Calculated properties

HfTi2N4 (Cmcm), dilute Ta solute / r²SCAN / Ta solution enthalpy: -4.13 eV / tantalum solution energy E_sol at saturation: -0.73 eV / volume change per Ta solute atom: 2.7 Å³
HfTi5N5 (No. 12), dilute Ta dopant / r²SCAN / Ta solution enthalpy: 0.44 eV / tantalum solution energy E_sol at saturation: 0.44 eV / volume change per Ta solute atom: 1.2 Å³
YZrN2 (No. 166), dilute Ta dopant / r²SCAN / Ta solution enthalpy: -0.76 eV / tantalum solution energy E_sol at saturation: 0.61 eV / volume change per Ta solute atom: -4.3 Å³
Co6AlSi (No. 123), dilute Ta dopant / r²SCAN / Ta solution enthalpy: -0.41 eV / tantalum solution energy E_sol at saturation: 0.80 eV / volume change per Ta solute atom: 8.7 Å³
Fe2CoSn (No. 216), dilute Ta dopant / r²SCAN / Ta solution enthalpy: -0.78 eV / tantalum solution energy E_sol at saturation: -0.47 eV / volume change per Ta solute atom: -2.2 Å³
AlHf4N3 (No. 194), dilute Ta dopant / r²SCAN / Ta solution enthalpy: 0.60 eV / tantalum solution energy E_sol at saturation: 0.78 eV / volume change per Ta solute atom: -3.1 Å³
Hf4N3 (No. 160), dilute Ta dopant / r²SCAN / Ta solution enthalpy: 0.16 eV / tantalum solution energy E_sol at saturation: 0.16 eV / volume change per Ta solute atom: -2.8 Å³
HfZr3N4 (No. 166), dilute Ta dopant / r²SCAN / Ta solution enthalpy: -1.00 eV / tantalum solution energy E_sol at saturation: 0.53 eV / volume change per Ta solute atom: -2.3 Å³
GaTi8N4 (No. 87), dilute Ta dopant / r²SCAN / Ta solution enthalpy: -0.21 eV / tantalum solution energy E_sol at saturation: -0.21 eV / volume change per Ta solute atom: 3.0 Å³
Zr4C3 (No. 12), dilute Ta dopant / r²SCAN / Ta solution enthalpy: -0.02 eV / tantalum solution energy E_sol at saturation: 0.08 eV / volume change per Ta solute atom: -4.2 Å³
Hf3InN (No. 63), dilute Ta dopant / r²SCAN / Ta solution enthalpy: 0.56 eV / tantalum solution energy E_sol at saturation: 0.56 eV / volume change per Ta solute atom: -3.6 Å³